Within r2SCAN, ZnBe2Te3 [Cc] (at 600 K) is found to have a 50% thermal conductivity accumulation frequency of 40 cm⁻¹ and a 90% thermal conductivity accumulation frequency of 108 cm⁻¹.
Within r²SCAN+U, NiMnO2F2 [P2/c] (for T = 600 K) is found to have a 50% thermal conductivity accumulation frequency of 100 cm⁻¹ and a 90% thermal conductivity accumulation frequency of 259 cm⁻¹.